Q: What does DFT-LDA give for a (0001) film of Ag4Cu (about 11 Å thick ({111} on the underlying cubic axes))?
A: The DOS near EF (about ±0.2 eV) is 0.280 states/eV per atom.